Within r2SCAN+rVV10, a freestanding anatase (I41/amd) TiO2 (101) slab with 6 cation layers (2×1 surface cell, unpassivated surfaces, 1 La_Ti and 1 F_O co-doping per 39 Å² supercell, dopants in the next-to-outermost cation layer) (remark: not checked against measurements) is found to have a mean La ECoN of 5.8, a mean La bond distance of 2.308 Å, an average Bader charge of La of 2.22 e, a mean number of cations bound to F of 2, a mean F bond distance of 2.200 Å and an average Bader charge of F of -0.79 e. Within r2SCAN+rVV10, a free-standing (111) slab of polar orthorhombic (Pca21) Hf0.5Zr0.5O2 with 6 cation layers (polar along c, Hf and Zr alternating plane by plane, 1×2 supercell, 2 OH⁻ added to the positive end and 2 H⁺ added to the negative end of the polarization, 2 La replacing Hf and 1 missing O per 91 Å² cell, dopants placed in the middle layers) (remark: not checked against measurements) is found to have a mean La ECoN of 6.8, a mean La bond distance of 2.407 Å, an average Bader charge of La of 2.13 e, a shortest La–La distance of 6.09 Å, a closest La-to-O-vacancy distance of 1.84 Å and a mean change in the vectors of bonds distant from the dopant sites of 0.03 Å.